{"compound": "CdPtSn2O6", "space_group": "Cmmm", "system": "at 6 GPa", "method": "r2SCAN", "electronic density of states near the Fermi level (within about 0.2 eV) [states/eV per atom]": 0.055}